| Compound | Space group | Case | Functional | Result |
|---|---|---|---|---|
| Ga6Al4As5P3Sb2 | C2 | - | DFT-HSE06 | energy of formation -0.46 eV/atom |
| TiPtSe₄ | - | Ti-site Nb in a sheet, on 1 of 6 sublattice sites | vdW-DF3-opt1 | work function 4.89 eV |
| SrNiCuSi | P-6m2 | Cu-site Ag, on 1 of 8 sublattice sites | DFT-PBEsol | substitution energy 0.52 eV |
| ordered Ba₀.₈Sr₀.₂O | I4/m | O-site As (next to 4 Ba and 2 Sr), on 1 of 20 sublattice sites | TASK | net spin moment of the cell 0.984 μB; largest spin moment on one atom 0.354 μB |